Y6Sb5Se [C2/m, no. 12], neutral nitrogen interstitial, relative to the pure elements, supercell of 36 atoms by MS-PBEl (remark: doubtful: it includes the strain energy of another functional's geometry) => defect formation energy 0.46 eV
SrSnTeO6(11-20) [P312, no. 149], thickness t = 10.7 Å by SCAN => CBM depth below vacuum 4.84 eV